First-principles data

| Crystal | Symmetry | Case | Theory | Remark | Result |
|---|---|---|---|---|---|
| ScTeCl | - | sheet, uniaxially strained by +2% along a shortest lattice vector | r²SCAN+rVV10 | - | hole eff. mass (directional harmonic avg.) 1.679 m0 |
| NaInBr<sub>4</sub> | P3m1 | - | PBE+D3(BJ) | - | formation energy from the elements -1.00 eV per atom |
| ZrSiCSn | - | sheet, on the lattice of PbSiCSn | GGA-PBE | - | calculated bandgap energy 0.00 eV |
| AgNiCu<sub>2</sub> | P4mm | - | GGA-PBE | doubtful | electronic DOS in a window of about ±0.2 eV centered on the Fermi energy 0.519 states/eV per atom |
| ordered In<sub>0.5</sub>Ga<sub>0.5</sub>Bi | P3m1 | - | GGA-PBEsol | - | formation energy from the elements 0.09 eV per atom |
| Na<sub>3</sub>LiZn<sub>2</sub>S<sub>4</sub> | Imm2 | pressurized to 20 GPa | GGA-PBEsol | doubtful | hole eff. mass (directional harmonic avg.) 0.594 m0 |
| ZnAl2 | P-3m1 | - | PET-OMAD-S (machine-learned potential) | - | lowest Γ-point phonon frequency excluding acoustic modes (imaginary reported as negative) 105.5 cm^-1 |
| Cs<sub>3</sub>LuF<sub>3</sub>Br<sub>3</sub> | R3m | pressurized to 1 GPa | GGA-PBEsol | - | hole eff. mass (directional harmonic avg.) 1.013 m0 |
| Sn2S2SeTe | P3m1 | - | PBE+D3(BJ) | - | electronic DOS in a window of about ±0.2 eV centered on the Fermi energy 0.238 states/eV per atom |
| ordered W<sub>0.125</sub>Mo<sub>0.875</sub> | P2/m | -0.8% equibiaxial strain in (100) | GGA-PBE | - | unit-cell parameter a 2.764 Å; unit cell dimension b 8.881 Å; unit-cell parameter c 5.205 Å; ρ 11.29 g/cc; mean nearest-neighbour distance 2.720 Å; shortest Mo nearest-neighbour distance 2.718 Å |
| GeP | - | sheet | HSE | - | calculated bandgap energy 2.47 eV |
| Cs<sub>2</sub>AuGaCl<sub>6</sub> | Fm-3m | - | PW91 | - | V/N 28.0 Å³ per atom |
| AgCu<sub>3</sub>O<sub>2</sub> | R-3m | - | GGA-PBEsol | - | unit-cell parameter a 5.602 Å; ρ 6.643 g/cc; mean nearest-neighbour distance 1.887 Å |
| LaNiSnH2 | P63/mmc | +3% uniaxial strain along [0001] | PET-OMat-S (machine-learned potential) | - | V/N 15.1 Å³ per atom |
| Mn<sub>2</sub>FeGe | Ama2 | uniaxial strain ε = -1.5% along [001] | GGA-PBE | - | maximum first-shell Mn–neighbour separation r<sub>max</sub> 2.674 Å; average strain perpendicular to the loading direction 0.429 % |
| Ga2AlAs3 | P-4m2 | +4.5% biaxial strain in the (110) plane | GGA-PBEsol | doubtful | energy relative to the unstrained structure 28.92 meV/atom |